At the MACE-MPA-0+D3(BJ) (machine-learned potential) level, a neutral H interstitial defect (H_{i}) in MoWS2Te2 (P-6m2, No. 187) (-0.75% biaxial strain in the (0001) plane of the ordered structure, 24-atom supercell, referenced to the pure elements) shows a defect formation energy of 0.12 eV.

At the PBE level, a neutral C vacancy (next to 3 Nb and 3 Ta) in TaNbC (P2/m) (24-atom cell, from the pure elements) shows a defect formation energy of 2.93 eV.

At the PBEsol+D3(BJ) level, a neutral F interstitial defect (F_{i}) in LiBiO2 (Pmm2, No. 25) (+4.5% biaxial strain in the (100) plane of the ordered structure, 32-atom supercell, referenced to the pure elements) (remark: doubtful: it includes the strain energy of another functional's geometry) shows a defect formation energy of -2.77 eV.

According to r2SCAN, a neutral Al vacancy in fluorite-type Al2Cu (Fm-3m) (48-atom cell, Cu-rich) has a defect formation energy of 2.05 eV.

According to PBE, a neutral N interstitial defect (N_{i}) in Cu3Au-type PdAu3 (Au-rich case, periodic cell with 32 atoms) has a defect formation energy of 3.51 eV.

At the PBE level, the neutral W vacancy (V_{W}) in scheelite SrWO4 (I41/a, No. 88) (24-atom simulation cell, with respect to the elemental phases) (remark: doubtful: it includes the strain energy of another functional's geometry) shows a defect formation energy of 17.09 eV.

At the SevenNet-l3i5 (machine-learned potential) level, the neutral Al vacancy (V_{Al}) in Sc2InAlO6 (R3, No. 146) (40-atom simulation cell, with respect to the elemental phases) shows a defect formation energy of 10.64 eV.

At the MACE-MPA-0 (machine-learned potential) level, a neutral Sb vacancy (site 1 of 2) in In5P2AsSb2 (P1) (30-atom cell, from the pure elements) shows a defect formation energy of 1.62 eV.

According to PBE+D3, a neutral native Ga interstitial (Ga_{i}) in ordered Ga0.2Al0.8As (Imm2, No. 44) (30-atom simulation cell, with respect to the elemental phases) (remark: doubtful: it includes the strain energy of another functional's geometry) has a defect formation energy of 3.32 eV.

According to r2SCAN, the neutral Ge vacancy (V_{Ge}) (next to 2 Ge and 2 Si) in ordered Ge0.75Si0.25 (P-1, No. 2) (Si-rich case, periodic cell with 32 atoms) has a defect formation energy of 3.52 eV.

According to PBEsol+D3, the neutral O vacancy (V_{O}) (site 4 of 4) in ordered Ge0.25Si0.75O2 (Pmmm, No. 47) (36-atom simulation cell, with respect to the elemental phases) (remark: doubtful: it includes the strain energy of another functional's geometry) has a defect formation energy of 6.66 eV.

At the PBE+D3(BJ) level, the neutral S vacancy (V_{S}) (site 3 of 4) in ordered W0.25Mo0.75S2 (Pmm2, No. 25) (24-atom simulation cell, with respect to the elemental phases) shows a defect formation energy of 3.36 eV.